Relaxed structures from a DFT study of an adatom of Cl on free-standing monolayer MoS2 (2H) under 4% biaxial tension

They can include metastable forms and reference structures, such as a clean host or a free molecule. Learned potentials proposed many of the starting structures, and made any amorphous part.

A slab (ClMo36S72, charge -1, net moment 2 μB), relaxed in r2SCAN+rVV10:
109
Lattice="19.7951 0 0 -9.8976 17.1431 0 0 0 19" pbc="T T F"
S 0.006 1.904 6.783
S 3.302 1.904 6.783
S 6.6 1.903 6.783
S 9.897 1.904 6.784
S 13.193 1.904 6.784
S 16.497 1.904 6.784
S -1.647 4.766 6.784
S 1.651 4.761 6.785
S 4.951 4.762 6.783
S 8.248 4.762 6.783
S 11.548 4.761 6.785
S 14.846 4.766 6.785
S -3.298 7.618 6.786
S 0.002 7.621 6.784
S 3.3 7.619 6.783
S 6.599 7.618 6.783
S 9.899 7.619 6.783
S 13.197 7.621 6.784
S -4.947 10.477 6.784
S -1.649 10.477 6.784
S 1.65 10.475 6.783
S 4.95 10.476 6.783
S 8.248 10.476 6.783
S 11.549 10.475 6.783
S -6.597 13.333 6.783
S -3.298 13.332 6.783
S 0.001 13.333 6.783
S 3.298 13.332 6.784
S 6.599 13.332 6.785
S 9.901 13.332 6.784
S -8.247 16.189 6.785
S -4.947 16.19 6.783
S -1.649 16.19 6.783
S 1.65 16.189 6.785
S 4.949 16.188 6.784
S 8.251 16.188 6.783
Mo 0.002 -0.001 8.3
Mo 3.302 -0.001 8.299
Mo 6.599 -0.001 8.298
Mo 9.897 -0.001 8.299
Mo 13.197 -0.001 8.301
Mo -1.636 2.863 8.3
Mo 1.654 2.855 8.299
Mo 4.951 2.857 8.298
Mo 8.248 2.857 8.298
Mo 11.545 2.855 8.3
Mo 14.836 2.863 8.3
Mo -3.298 5.715 8.302
Mo 0.001 5.717 8.3
Mo 3.301 5.714 8.298
Mo 6.599 5.714 8.298
Mo 9.898 5.715 8.299
Mo 13.197 5.717 8.3
Mo -4.948 8.573 8.3
Mo -1.648 8.573 8.3
Mo 1.651 8.572 8.299
Mo 4.95 8.571 8.298
Mo 8.249 8.571 8.298
Mo 11.548 8.572 8.299
Mo -6.597 11.429 8.299
Mo -3.298 11.429 8.299
Mo 0.001 11.428 8.299
Mo 3.3 11.428 8.299
Mo 6.6 11.428 8.298
Mo 9.899 11.428 8.298
Mo -8.245 14.284 8.299
Mo -4.947 14.285 8.298
Mo -1.649 14.285 8.299
Mo 1.649 14.284 8.299
Mo 4.946 14.284 8.3
Mo 8.253 14.284 8.299
Mo 6.6 17.13 8.301
S 0.009 1.905 9.816
S 3.303 1.904 9.814
S 6.599 1.903 9.814
S 9.896 1.904 9.815
S 13.19 1.904 9.817
S 16.498 1.902 9.76
S -1.646 4.768 9.817
S 1.653 4.761 9.814
S 4.951 4.762 9.813
S 8.248 4.762 9.814
S 11.546 4.761 9.814
S 14.845 4.768 9.817
S -3.298 7.62 9.816
S 0.003 7.622 9.815
S 3.3 7.619 9.814
S 6.599 7.618 9.813
S 9.899 7.62 9.814
S 13.196 7.622 9.815
S -4.947 10.477 9.815
S -1.649 10.477 9.815
S 1.651 10.475 9.814
S 4.951 10.476 9.814
S 8.249 10.476 9.814
S 11.548 10.476 9.814
S -6.597 13.333 9.814
S -3.298 13.333 9.814
S 0.001 13.333 9.815
S 3.297 13.331 9.815
S 6.6 13.331 9.814
S 9.902 13.331 9.814
S -8.245 16.189 9.815
S -4.946 16.19 9.814
S -1.65 16.19 9.814
S 1.649 16.188 9.815
S 4.947 16.185 9.817
S 8.252 16.185 9.817
Cl 16.545 1.831 12.217

A slab (ClMo36S72, charge -1), relaxed in HSE06:
109
Lattice="19.6581 0 0 -9.829 17.0244 0 0 0 19" pbc="T T F"
S -0.01 1.886 6.808
S 3.274 1.885 6.808
S 6.552 1.888 6.811
S 9.83 1.888 6.81
S 13.109 1.885 6.807
S 16.392 1.886 6.808
S -1.638 4.723 6.817
S 1.631 4.73 6.808
S 4.912 4.727 6.808
S 8.191 4.727 6.809
S 11.47 4.727 6.807
S 14.751 4.729 6.807
S -3.274 7.565 6.815
S -0.002 7.565 6.815
S 3.273 7.567 6.811
S 6.551 7.567 6.809
S 9.831 7.567 6.809
S 13.109 7.567 6.81
S -4.913 10.405 6.815
S -1.638 10.404 6.816
S 1.636 10.405 6.815
S 4.912 10.406 6.811
S 8.191 10.407 6.808
S 11.47 10.407 6.811
S -6.552 13.244 6.816
S -3.276 13.241 6.817
S 0 13.241 6.816
S 3.276 13.244 6.815
S 6.549 13.247 6.808
S 9.833 13.247 6.808
S -8.196 16.081 6.818
S -4.917 16.077 6.816
S -1.639 16.076 6.815
S 1.64 16.077 6.815
S 4.92 16.081 6.817
S 8.191 16.09 6.809
Mo 3.273 0 8.324
Mo 6.552 -0.001 8.323
Mo 9.83 -0.001 8.322
Mo 13.108 -0.001 8.323
Mo 16.39 0.005 8.33
Mo 19.65 0.005 8.33
Mo 1.629 2.832 8.307
Mo 4.912 2.836 8.317
Mo 8.191 2.835 8.319
Mo 11.47 2.835 8.316
Mo 14.753 2.832 8.306
Mo 18.021 2.827 8.33
Mo -3.274 5.672 8.323
Mo -0.002 5.673 8.323
Mo 3.273 5.673 8.317
Mo 6.552 5.674 8.317
Mo 9.83 5.674 8.316
Mo 13.109 5.673 8.316
Mo -4.913 8.512 8.322
Mo -1.638 8.512 8.325
Mo 1.637 8.512 8.323
Mo 4.913 8.513 8.319
Mo 8.191 8.514 8.317
Mo 11.469 8.513 8.318
Mo -3.276 11.35 8.325
Mo -0.001 11.35 8.325
Mo -6.552 11.351 8.323
Mo 3.276 11.351 8.323
Mo 6.553 11.353 8.317
Mo 9.829 11.353 8.317
Mo -8.192 14.19 8.324
Mo -4.914 14.187 8.326
Mo -1.638 14.186 8.326
Mo 1.638 14.187 8.325
Mo 4.915 14.189 8.323
Mo 8.191 14.197 8.307
S -0.008 1.887 9.849
S 3.267 1.893 9.828
S 6.55 1.892 9.829
S 9.832 1.892 9.828
S 13.115 1.893 9.827
S 16.39 1.886 9.848
S -1.638 4.723 9.836
S 1.634 4.72 9.827
S 4.911 4.727 9.825
S 8.191 4.729 9.826
S 11.471 4.727 9.824
S 14.747 4.72 9.827
S -3.276 7.563 9.833
S 0 7.564 9.833
S 3.275 7.564 9.829
S 6.553 7.566 9.826
S 9.83 7.566 9.825
S 13.106 7.563 9.828
S -4.915 10.403 9.833
S -1.638 10.403 9.835
S 1.639 10.403 9.833
S 4.916 10.406 9.829
S 8.191 10.407 9.825
S 11.465 10.405 9.829
S -6.555 13.242 9.834
S -3.276 13.241 9.835
S 0.001 13.241 9.835
S 3.278 13.243 9.833
S 6.558 13.249 9.828
S 9.823 13.249 9.828
S -8.196 16.082 9.837
S -4.917 16.08 9.834
S -1.638 16.079 9.833
S 1.641 16.08 9.833
S 4.919 16.081 9.836
S 8.191 16.088 9.848
Cl 18.029 0.948 12.193

A slab (ClMo36S72, charge -1), relaxed in HSE06:
109
Lattice="19.6581 0 0 -9.829 17.0244 0 0 0 19" pbc="T T F"
S 0 1.89 6.724
S 3.269 1.888 6.732
S 6.55 1.889 6.731
S 9.829 1.889 6.732
S 13.109 1.889 6.731
S 16.39 1.888 6.732
S -1.635 4.725 6.733
S 1.636 4.725 6.733
S 4.911 4.728 6.731
S 8.19 4.728 6.732
S 11.469 4.728 6.732
S 14.748 4.728 6.732
S -3.274 7.566 6.734
S 0 7.566 6.734
S 3.275 7.566 6.734
S 6.551 7.567 6.733
S 9.829 7.568 6.732
S 13.107 7.568 6.733
S -4.914 10.406 6.734
S -1.638 10.404 6.734
S 1.638 10.404 6.734
S 4.915 10.406 6.734
S 8.19 10.408 6.732
S 11.468 10.408 6.732
S -6.554 13.245 6.734
S -3.276 13.241 6.734
S 0 13.24 6.734
S 3.277 13.241 6.733
S 6.555 13.245 6.733
S 9.83 13.25 6.733
S -8.192 16.078 6.722
S -4.919 16.077 6.732
S -1.64 16.077 6.734
S 1.64 16.077 6.734
S 4.919 16.077 6.732
S 8.192 16.078 6.721
Mo 6.55 -0.001 8.241
Mo 13.109 -0.001 8.241
Mo -1.629 2.832 8.24
Mo 1.63 2.831 8.24
Mo 4.911 2.835 8.238
Mo 8.189 2.835 8.24
Mo 11.469 2.835 8.24
Mo 14.748 2.835 8.238
Mo -3.274 5.672 8.242
Mo 0 5.674 8.243
Mo 3.274 5.672 8.242
Mo 6.551 5.674 8.24
Mo 9.829 5.675 8.24
Mo 13.108 5.674 8.24
Mo -4.913 8.513 8.242
Mo -1.637 8.512 8.243
Mo 1.638 8.512 8.243
Mo 4.913 8.513 8.242
Mo 8.19 8.514 8.241
Mo 11.468 8.514 8.241
Mo -3.276 11.35 8.243
Mo 0 11.349 8.243
Mo 3.276 11.35 8.243
Mo -6.553 11.352 8.242
Mo 6.554 11.353 8.242
Mo 9.829 11.354 8.238
Mo -8.19 14.199 8.241
Mo -4.915 14.187 8.242
Mo -1.638 14.186 8.243
Mo 1.639 14.186 8.243
Mo 4.916 14.187 8.242
Mo 8.191 14.199 8.24
Mo -9.829 17.022 8.236
Mo -6.563 17.018 8.238
Mo 0 17.022 8.242
Mo 6.564 17.018 8.237
S 6.548 1.89 9.749
S 9.829 1.89 9.75
S 13.111 1.89 9.749
S 4.912 4.725 9.749
S 8.19 4.728 9.749
S 11.469 4.728 9.749
S 14.747 4.725 9.75
S 6.552 7.566 9.75
S 9.829 7.568 9.749
S 13.106 7.567 9.75
S 8.192 10.408 9.75
S 0 1.872 9.762
S 3.269 1.886 9.751
S 16.389 1.886 9.751
S -1.634 4.723 9.753
S 1.634 4.723 9.753
S -3.275 7.564 9.752
S 0 7.565 9.753
S 3.275 7.564 9.752
S -4.915 10.406 9.752
S -1.638 10.404 9.753
S 1.638 10.404 9.753
S 4.916 10.406 9.751
S 11.466 10.408 9.75
S -6.555 13.248 9.753
S -3.277 13.242 9.752
S 0 13.241 9.752
S 3.278 13.242 9.752
S 6.555 13.248 9.753
S 9.829 13.25 9.753
S -8.208 16.088 9.764
S -4.923 16.078 9.752
S -1.64 16.078 9.751
S 1.641 16.078 9.751
S 4.923 16.077 9.752
S 8.208 16.087 9.764
Cl 9.806 16.912 12.279

A slab (ClMo36S72, charge +1), relaxed in HSE06:
109
Lattice="19.6581 0 0 -9.829 17.0244 0 0 0 19" pbc="T T F"
S -0.017 1.906 7.061
S 3.294 1.907 7.06
S 6.562 1.896 7.062
S 9.832 1.894 7.053
S 13.103 1.894 7.054
S 16.374 1.896 7.062
S -1.643 4.737 7.055
S 1.639 4.726 7.061
S 4.92 4.737 7.055
S 8.195 4.73 7.053
S 11.468 4.729 7.053
S 14.74 4.73 7.054
S -3.276 7.566 7.054
S 0 7.566 7.054
S 3.277 7.566 7.054
S 6.554 7.566 7.053
S 9.83 7.562 7.053
S 13.105 7.562 7.053
S -4.91 10.395 7.055
S -1.638 10.403 7.054
S 1.639 10.404 7.054
S 4.915 10.403 7.054
S 8.187 10.395 7.055
S 11.468 10.394 7.062
S -6.547 13.219 7.061
S -3.278 13.242 7.062
S 0 13.241 7.054
S 3.277 13.242 7.054
S 6.555 13.242 7.061
S 9.825 13.219 7.06
S -8.191 16.079 7.14
S -4.892 16.085 7.061
S -1.628 16.079 7.055
S 1.639 16.079 7.054
S 4.906 16.079 7.055
S 8.17 16.086 7.061
Mo 3.344 0.038 8.586
Mo 6.572 -0.001 8.573
Mo 9.834 0.002 8.565
Mo 13.101 0.002 8.565
Mo 16.363 -0.001 8.573
Mo 19.592 0.038 8.587
Mo 1.639 2.836 8.573
Mo 8.199 2.842 8.567
Mo 11.468 2.838 8.565
Mo 14.736 2.842 8.567
Mo -1.647 2.854 8.573
Mo 4.924 2.854 8.572
Mo -0.003 5.677 8.567
Mo 3.28 5.677 8.567
Mo 6.558 5.678 8.565
Mo 9.831 5.674 8.564
Mo 13.105 5.674 8.565
Mo 16.378 5.678 8.565
Mo -1.638 8.512 8.565
Mo 1.639 8.511 8.564
Mo 4.915 8.512 8.564
Mo 8.191 8.507 8.565
Mo 11.468 8.503 8.567
Mo 14.744 8.507 8.565
Mo -6.542 11.333 8.572
Mo -3.275 11.345 8.567
Mo 0 11.35 8.564
Mo 3.277 11.35 8.564
Mo 6.552 11.345 8.567
Mo 9.819 11.333 8.572
Mo 11.468 14.11 8.586
Mo -4.916 14.188 8.574
Mo -1.633 14.188 8.567
Mo 1.639 14.187 8.565
Mo 4.911 14.188 8.567
Mo 8.193 14.188 8.573
S -8.19 16.078 9.945
S -0.022 1.923 10.089
S 3.299 1.923 10.089
S 6.569 1.9 10.079
S 9.835 1.894 10.077
S 13.101 1.894 10.077
S 16.367 1.9 10.08
S -1.645 4.744 10.08
S 1.639 4.733 10.077
S 4.923 4.744 10.08
S 8.196 4.732 10.077
S 11.468 4.729 10.075
S 14.739 4.732 10.077
S -3.276 7.566 10.076
S 0 7.569 10.076
S 3.277 7.568 10.076
S 6.553 7.566 10.076
S 9.829 7.56 10.077
S 13.106 7.56 10.077
S -4.905 10.389 10.08
S -1.636 10.402 10.076
S 1.639 10.404 10.074
S 4.913 10.402 10.076
S 8.182 10.389 10.08
S 11.468 10.386 10.079
S -6.536 13.205 10.089
S -3.272 13.239 10.077
S 0.003 13.24 10.076
S 3.275 13.24 10.076
S 6.549 13.239 10.077
S 9.813 13.206 10.089
S -4.875 16.082 10.089
S -1.621 16.078 10.08
S 1.639 16.078 10.076
S 4.898 16.077 10.08
S 8.152 16.082 10.089
Cl -8.188 16.076 11.947

A slab (ClMo36S72, net moment 1 μB), relaxed in HSE06:
109
Lattice="19.6581 0 0 -9.829 17.0244 0 0 0 19" pbc="T T F"
S -0.015 1.883 6.8
S 3.264 1.884 6.791
S 6.539 1.882 6.79
S 9.814 1.883 6.789
S 13.089 1.882 6.789
S 16.364 1.884 6.791
S -1.655 4.722 6.791
S 1.626 4.722 6.791
S 4.9 4.721 6.791
S 8.176 4.72 6.789
S 11.452 4.721 6.789
S 14.728 4.721 6.79
S -3.292 7.559 6.789
S -0.015 7.557 6.791
S 3.262 7.559 6.789
S 6.538 7.558 6.789
S 9.814 7.558 6.788
S 13.09 7.558 6.789
S -4.929 10.395 6.789
S -1.653 10.395 6.789
S 1.623 10.395 6.789
S 4.899 10.395 6.789
S 8.176 10.395 6.788
S 11.452 10.395 6.789
S -6.566 13.232 6.789
S -3.291 13.233 6.79
S -0.015 13.233 6.79
S 3.261 13.233 6.789
S 6.536 13.231 6.789
S 9.814 13.232 6.79
S -8.205 16.067 6.791
S -4.93 16.07 6.791
S -1.653 16.07 6.789
S 1.623 16.07 6.789
S 4.9 16.07 6.791
S 8.175 16.067 6.79
Mo 1.635 2.836 8.305
Mo 4.903 2.828 8.3
Mo 8.177 2.829 8.299
Mo 11.452 2.829 8.299
Mo 14.725 2.828 8.3
Mo 17.993 2.836 8.304
Mo -0.015 5.666 8.302
Mo 3.262 5.67 8.3
Mo 6.539 5.667 8.299
Mo 9.814 5.666 8.298
Mo 13.09 5.667 8.299
Mo 16.366 5.67 8.3
Mo -1.654 8.504 8.3
Mo 1.624 8.504 8.3
Mo 4.9 8.504 8.299
Mo 8.176 8.504 8.298
Mo 11.452 8.504 8.298
Mo 14.728 8.504 8.299
Mo -3.291 11.341 8.299
Mo -0.015 11.341 8.299
Mo 3.261 11.341 8.299
Mo 6.537 11.34 8.298
Mo 9.814 11.34 8.298
Mo 13.091 11.34 8.299
Mo -4.929 14.178 8.3
Mo -1.653 14.178 8.299
Mo 1.623 14.178 8.299
Mo 4.899 14.178 8.299
Mo 8.173 14.176 8.299
Mo 11.455 14.176 8.3
Mo -6.568 17.016 8.302
Mo -3.29 17.016 8.3
Mo -0.015 17.015 8.299
Mo 3.26 17.016 8.299
Mo 6.538 17.016 8.301
Mo 9.814 17.002 8.304
S -0.014 1.883 9.773
S 3.27 1.883 9.813
S 6.541 1.883 9.81
S 9.814 1.883 9.809
S 13.087 1.882 9.809
S 16.357 1.882 9.813
S -1.658 4.728 9.813
S 1.628 4.728 9.813
S 4.902 4.722 9.809
S 8.177 4.721 9.808
S 11.452 4.721 9.808
S 14.726 4.722 9.809
S -3.292 7.561 9.81
S -0.015 7.559 9.81
S 3.263 7.561 9.81
S 6.538 7.558 9.808
S 9.814 7.558 9.808
S 13.09 7.558 9.808
S -4.93 10.395 9.809
S -1.653 10.396 9.809
S 1.623 10.396 9.809
S 4.9 10.395 9.808
S 8.176 10.394 9.808
S 11.452 10.394 9.808
S -6.566 13.23 9.81
S -3.291 13.232 9.809
S -0.015 13.233 9.809
S 3.261 13.232 9.809
S 6.536 13.23 9.809
S 9.814 13.23 9.809
S -8.202 16.062 9.813
S -4.929 16.069 9.81
S -1.653 16.07 9.809
S 1.623 16.07 9.809
S 4.899 16.069 9.809
S 8.171 16.061 9.812
Cl -0.001 1.871 12.212

A slab (ClMo36S72, net moment 1 μB), relaxed in HSE06:
109
Lattice="19.6581 0 0 -9.829 17.0244 0 0 0 19" pbc="T T F"
S -0.02 1.92 7.075
S 3.296 1.913 7.071
S 6.563 1.897 7.076
S 9.832 1.895 7.066
S 13.1 1.893 7.067
S 16.372 1.902 7.075
S -1.645 4.744 7.067
S 1.64 4.732 7.075
S 4.919 4.742 7.068
S 8.194 4.73 7.066
S 11.467 4.729 7.066
S 14.739 4.732 7.067
S -3.274 7.568 7.065
S 0 7.569 7.067
S 3.276 7.569 7.066
S 6.552 7.565 7.066
S 9.828 7.561 7.066
S 13.106 7.561 7.067
S -4.904 10.39 7.065
S -1.636 10.402 7.066
S 1.638 10.403 7.066
S 4.91 10.402 7.067
S 8.184 10.391 7.071
S 11.472 10.39 7.074
S -6.539 13.209 7.073
S -3.273 13.241 7.074
S 0.002 13.24 7.066
S 3.273 13.238 7.067
S 6.548 13.238 7.074
S 9.817 13.212 7.075
S -4.886 16.085 7.07
S -1.625 16.076 7.067
S 1.637 16.078 7.066
S 4.9 16.08 7.071
S 8.16 16.081 7.076
S -8.191 16.078 7.168
Mo 3.363 0.049 8.594
Mo 9.833 0.002 8.576
Mo 13.096 0.002 8.576
Mo 16.356 0.005 8.583
Mo 19.575 0.053 8.594
Mo 1.644 2.843 8.584
Mo 8.2 2.843 8.577
Mo 11.466 2.839 8.575
Mo 14.733 2.843 8.577
Mo -1.653 2.867 8.582
Mo 4.925 2.86 8.582
Mo -3.28 5.683 8.576
Mo -0.005 5.682 8.578
Mo 3.28 5.684 8.578
Mo 6.557 5.678 8.576
Mo 9.83 5.673 8.575
Mo 13.103 5.674 8.575
Mo -4.91 8.505 8.575
Mo -1.637 8.513 8.575
Mo 1.638 8.514 8.575
Mo 4.913 8.512 8.576
Mo 8.188 8.503 8.576
Mo 11.467 8.5 8.577
Mo -6.533 11.322 8.581
Mo -3.273 11.342 8.577
Mo 0.001 11.349 8.575
Mo 3.273 11.347 8.576
Mo 6.544 11.343 8.578
Mo 9.821 11.325 8.582
Mo 11.472 14.087 8.594
Mo -4.909 14.188 8.582
Mo -1.629 14.186 8.577
Mo 1.637 14.186 8.575
Mo 4.905 14.183 8.578
Mo 8.18 14.179 8.584
Mo -3.251 17.021 8.582
S -8.191 16.077 9.922
S -0.026 1.934 10.094
S 3.301 1.927 10.098
S 6.569 1.9 10.085
S 9.833 1.894 10.085
S 13.098 1.893 10.085
S 16.366 1.906 10.087
S 1.64 4.739 10.085
S 4.921 4.748 10.089
S 8.196 4.731 10.085
S 11.467 4.729 10.084
S 14.738 4.734 10.084
S -1.647 4.751 10.09
S -3.274 7.568 10.086
S 0 7.571 10.085
S 3.276 7.571 10.086
S 6.552 7.565 10.085
S 9.827 7.56 10.085
S 13.107 7.559 10.084
S -4.9 10.385 10.089
S -1.634 10.402 10.085
S 1.637 10.404 10.084
S 4.908 10.401 10.085
S 8.18 10.386 10.086
S 11.472 10.383 10.086
S -6.528 13.196 10.093
S -3.268 13.238 10.083
S 0.003 13.239 10.085
S 3.271 13.237 10.085
S 6.542 13.235 10.086
S 9.807 13.2 10.093
S -4.871 16.081 10.097
S -1.618 16.075 10.089
S 1.637 16.078 10.085
S 4.893 16.078 10.087
S 8.145 16.079 10.093
Cl -8.179 16.075 11.935

A slab (ClMo36S72, charge -1, net moment 2 μB), relaxed in HSE06:
109
Lattice="19.6581 0 0 -9.829 17.0244 0 0 0 19" pbc="T T F"
S 0 1.894 6.778
S 3.278 1.894 6.777
S 6.553 1.89 6.774
S 9.831 1.892 6.771
S 13.105 1.892 6.771
S 16.382 1.891 6.775
S -1.639 4.731 6.774
S 1.638 4.727 6.775
S 4.916 4.731 6.773
S 8.191 4.729 6.771
S 11.468 4.728 6.771
S 14.745 4.73 6.771
S -3.276 7.566 6.771
S 0.001 7.567 6.772
S 3.275 7.567 6.772
S 6.552 7.565 6.771
S 9.83 7.566 6.771
S 13.105 7.567 6.771
S -4.912 10.404 6.772
S -1.639 10.405 6.772
S 1.638 10.403 6.772
S 4.914 10.404 6.772
S 8.188 10.403 6.772
S 11.467 10.403 6.774
S -6.554 13.24 6.776
S -3.277 13.241 6.774
S 0.001 13.242 6.772
S 3.275 13.241 6.772
S 6.553 13.241 6.775
S 9.83 13.24 6.777
S -8.191 16.078 6.789
S -4.911 16.08 6.776
S -1.637 16.079 6.772
S 1.639 16.077 6.771
S 4.914 16.079 6.773
S 8.187 16.08 6.777
Mo 3.29 0.007 8.289
Mo 6.557 -0.002 8.281
Mo 9.831 0 8.278
Mo 13.105 0 8.279
Mo 16.378 -0.001 8.281
Mo 19.645 0.007 8.289
Mo -1.639 2.841 8.282
Mo 1.639 2.839 8.285
Mo 4.916 2.841 8.282
Mo 8.193 2.838 8.279
Mo 11.468 2.838 8.278
Mo 14.743 2.839 8.279
Mo -3.277 5.677 8.279
Mo 0 5.677 8.28
Mo 3.277 5.676 8.28
Mo 6.554 5.676 8.278
Mo 9.83 5.675 8.277
Mo 13.106 5.675 8.278
Mo -4.914 8.512 8.278
Mo -1.638 8.513 8.279
Mo 1.638 8.513 8.279
Mo 4.914 8.512 8.279
Mo 8.19 8.511 8.278
Mo 11.467 8.511 8.278
Mo -6.549 11.347 8.28
Mo -3.275 11.349 8.279
Mo 0 11.35 8.279
Mo 3.276 11.349 8.279
Mo 6.551 11.348 8.279
Mo 9.825 11.347 8.281
Mo -4.914 14.187 8.283
Mo -1.637 14.187 8.28
Mo 1.638 14.187 8.279
Mo 4.913 14.187 8.28
Mo 8.19 14.186 8.284
Mo 11.467 14.173 8.291
S -0.004 1.902 9.792
S 3.281 1.902 9.792
S 6.557 1.892 9.787
S 9.832 1.893 9.785
S 13.104 1.893 9.785
S 16.379 1.892 9.787
S -1.64 4.734 9.787
S 1.639 4.731 9.789
S 4.918 4.733 9.787
S 8.192 4.73 9.785
S 11.468 4.728 9.784
S 14.744 4.731 9.785
S -3.276 7.567 9.785
S 0.001 7.569 9.786
S 3.275 7.568 9.786
S 6.553 7.565 9.785
S 9.83 7.566 9.785
S 13.105 7.567 9.785
S -4.911 10.402 9.786
S -1.638 10.405 9.786
S 1.638 10.403 9.786
S 4.914 10.404 9.786
S 8.187 10.401 9.786
S 11.467 10.399 9.786
S -6.547 13.232 9.792
S -3.274 13.24 9.787
S 0.002 13.241 9.786
S 3.274 13.241 9.786
S 6.55 13.238 9.788
S 9.823 13.232 9.792
S -8.189 16.076 9.753
S -4.902 16.079 9.792
S -1.634 16.079 9.787
S 1.639 16.078 9.786
S 4.911 16.078 9.787
S 8.178 16.078 9.792
Cl -8.156 16.035 12.229

A slab (ClMo36S72, charge +1), relaxed in rev-vdW-DF2:
109
Lattice="19.7809 0 0 -9.8905 17.1308 0 0 0 19" pbc="T T F"
S -0.015 1.92 7.022
S 3.312 1.919 7.023
S 6.602 1.908 7.027
S 9.893 1.906 7.02
S 13.184 1.906 7.019
S 16.475 1.908 7.025
S -1.654 4.766 7.021
S 1.648 4.757 7.027
S 4.951 4.766 7.022
S 8.246 4.76 7.02
S 11.539 4.759 7.019
S 14.831 4.76 7.019
S -3.298 7.614 7.02
S -0.001 7.614 7.021
S 3.297 7.613 7.021
S 6.595 7.613 7.02
S 9.891 7.61 7.02
S 13.186 7.61 7.02
S -4.942 10.461 7.023
S -1.649 10.469 7.022
S 1.648 10.469 7.021
S 4.946 10.468 7.021
S 8.239 10.46 7.022
S 11.539 10.459 7.027
S -6.587 13.303 7.024
S -3.298 13.325 7.028
S 0 13.325 7.021
S 3.296 13.325 7.02
S 6.595 13.325 7.027
S 9.884 13.302 7.023
S -4.924 16.184 7.024
S -1.64 16.18 7.022
S 1.648 16.18 7.02
S 4.936 16.181 7.021
S 8.22 16.184 7.022
S -8.242 16.179 7.085
Mo 13.182 0.003 8.55
Mo 11.539 2.857 8.549
Mo 9.892 5.709 8.55
Mo 13.186 5.71 8.55
Mo 16.479 5.713 8.55
Mo 1.648 8.565 8.55
Mo 3.297 11.421 8.55
Mo 3.36 0.037 8.564
Mo 6.611 0 8.557
Mo 9.895 0.003 8.551
Mo 16.466 0.001 8.555
Mo 19.717 0.037 8.564
Mo -1.658 2.87 8.555
Mo 1.648 2.854 8.556
Mo 4.954 2.87 8.556
Mo 8.25 2.86 8.552
Mo 14.828 2.86 8.551
Mo -0.004 5.712 8.552
Mo 3.3 5.712 8.552
Mo 6.599 5.713 8.551
Mo -1.65 8.565 8.55
Mo 4.946 8.565 8.55
Mo 8.242 8.56 8.551
Mo 11.539 8.556 8.552
Mo 14.835 8.56 8.551
Mo -6.585 11.405 8.557
Mo -3.297 11.417 8.553
Mo -0.001 11.421 8.55
Mo 6.594 11.416 8.552
Mo 9.882 11.405 8.556
Mo 11.539 14.202 8.564
Mo -4.947 14.277 8.557
Mo -1.645 14.278 8.553
Mo 1.648 14.277 8.55
Mo 4.942 14.278 8.552
Mo 8.243 14.276 8.556
S -8.243 16.179 9.925
S -0.021 1.931 10.088
S 3.317 1.931 10.089
S 6.608 1.912 10.083
S 9.895 1.906 10.081
S 13.182 1.906 10.08
S 16.469 1.912 10.081
S -1.656 4.772 10.083
S 1.648 4.762 10.081
S 4.953 4.772 10.083
S 8.247 4.762 10.081
S 11.539 4.759 10.079
S 14.831 4.761 10.08
S -3.298 7.613 10.08
S 0 7.615 10.08
S 3.297 7.616 10.08
S 6.594 7.613 10.08
S 9.89 7.608 10.081
S 13.187 7.608 10.081
S -4.938 10.455 10.084
S -1.647 10.467 10.081
S 1.649 10.469 10.078
S 4.944 10.468 10.08
S 8.234 10.455 10.084
S 11.539 10.452 10.084
S -6.581 13.293 10.09
S -3.294 13.322 10.082
S 0.002 13.324 10.081
S 3.295 13.324 10.08
S 6.59 13.322 10.081
S 9.877 13.292 10.089
S -4.912 16.183 10.09
S -1.633 16.179 10.084
S 1.649 16.18 10.08
S 4.93 16.179 10.082
S 8.208 16.183 10.088
Cl -8.243 16.18 11.981
